First-principles data

Q: What does HSE06 ΔSCF on r2SCAN+rVV10 geometries give for a Ga atom (bonded to 3 C, and to N of the surface) of intact adsorbed GaMe3 on clean (10$\bar{1}$0) surface of GaN (coverage 1.01 per nm²) (remark: its lab check passed, but had no case like this; its calibration, in a metal, may not carry over; at best metastable, as a reacted form is lower)?
A: The binding energy E$_{b}$ of the gallium 2p3/2 level with respect to the vacuum level of the surface without adsorbates (calibrated to one measured line) is 1120.85 eV.

Q: What does HSE06 ΔSCF on r2SCAN+rVV10 geometries give for a surface Ga atom (bonded to 3 As, and to O of the adsorbate; 0.6 Å below the adsorbate-free surface's top heavy atom) beside intact adsorbed MeOH on clean (110) surface of In$_{0.5}$Ga$_{0.5}$As (coverage 0.69 per nm²) (remark: its lab check passed, but had no case like this; the alloy is an ordered stand-in; its calibration, in a metal, may not carry over)?
A: The binding energy E$_{b}$ of the gallium 2p3/2 level with respect to the vacuum level of the surface without adsorbates (calibrated to one measured line) is 1121.96 eV.

Task: estimate the r2SCAN ΔSCF on r2SCAN+rVV10 geometries result for a Ga atom (in C4H10Ga; bonded to 2 C, and to 2 O of the surface) of the adsorbed product of the step O-H* + GaEt3 → O-GaEt2* + C2H6 on hydroxylated bixbyite In$_{2}$O$_{3}$(111) surface with 3.4 bridging OH groups per nm² (coverage 0.56 per nm²) (remark: its lab check passed, but had no case like this; its calibration, in a metal, may not carry over; the product may have lower forms).
Answer: binding energy E$_{b}$ of the gallium 2p3/2 level with respect to the vacuum level of the surface without adsorbates (calibrated to one measured line) 1120.91 eV

Task: estimate the HSE06 ΔSCF on r2SCAN+rVV10 geometries result for a surface Ga atom (bonded to 3 As, and to C of the adsorbate; 0.3 Å below the adsorbate-free surface's top heavy atom) beside intact adsorbed AlMe3 on clean (110) surface of GaAs (coverage 0.74 per nm²) (remark: its lab check passed, but had no case like this; its calibration, in a metal, may not carry over).
Answer: binding energy E$_{b}$ of the gallium 2p3/2 level with respect to the vacuum level of the surface without adsorbates (calibrated to one measured line) 1121.47 eV

Task: estimate the PBEsol ΔSCF on r2SCAN+rVV10 geometries result for a Ga atom (in Cl2Ga; bonded to 2 Cl, and to Ta of the surface) of reacted GaCl3 (split into Cl2Ga (on Ta) and Cl (on Ta)) on adsorbate-free cubic-phase TaN(100) with structural distortion (coverage 0.65 per nm²) (remark: its lab check passed, but had no case like this; the thin slab distorts; the surface is metastable, as it has a lower form; the slab is probably too thin, so it may be 0.4 eV off; its calibration, in a metal, may not carry over; other products may be lower).
Answer: BE(Ga 2p3/2) relative to the Fermi edge with single-line experimental calibration 1116.94 eV

Task: estimate the r2SCAN ΔSCF on r2SCAN+rVV10 geometries result for a surface Ga atom (bonded to 3 O, and to Br of the adsorbate; 0.1 Å below the adsorbate-free surface's top heavy atom; Ga-O 1.81 to 1.87 Å, Ga-adsorbate Br 2.41 Å) beside reacted HBr (split into Br (on Ga) and H (on O)) on bare β-Ga2O3(010) (coverage 0.73 per nm²) (remark: its lab check passed, but had no case like this; the surface is metastable, as it has a lower form; its calibration, in a metal, may not carry over; other products may be lower).
Answer: binding energy E$_{b}$ of the gallium 2p3/2 level with respect to the vacuum level of the surface without adsorbates (calibrated to one measured line) 1124.02 eV

Q: What does PBEsol ΔSCF on r2SCAN+rVV10 geometries give for a Ga atom (bonded to 3 Cl, and to Ru of the surface) of intact adsorbed GaCl3 on H-covered Ru(0001) (θ = 1 ML, fcc sites) (coverage 0.99 per nm²) (remark: its lab check passed, but had no case like this; its calibration, in a metal, may not carry over)?
A: The BE(Ga 2p3/2) relative to the Fermi edge with single-line experimental calibration is 1116.67 eV.

Task: estimate the PBEsol ΔSCF on r2SCAN+rVV10 geometries result for a Ga atom (in C12H31GaN3; bonded to 3 N, and to O of the surface) of reacted Ga(NEt2)3 (turned into C12H31GaN3 (with H from the slab, on O)) on α-cristobalite SiO2(101) with 4.9 single silanols per nm² (coverage 0.61 per nm²) (remark: its lab check passed, but had no case like this; its calibration, in a metal, may not carry over; other products may be lower).
Answer: binding energy E$_{b}$ of the gallium 2p3/2 level with respect to the vacuum level of the surface without adsorbates (calibrated to one measured line) 1122.75 eV